Formula & Symmetry & Method & Calculated monolayer E$_{g}$,dir − E$_{g}$ [eV] & Monolayer ionization potential [eV] & Vacuum-level shift from one side of a freestanding layer to the other [eV] & Calculated bulk-to-monolayer band-gap widening [eV] & Total magnetic moment per area of an isolated single layer [μB per nm²] \\
\hline
InOBr & Pmmn & optB86b-vdW & 0.08 & 7.27 & 0.00 & 0.35 & 0 \\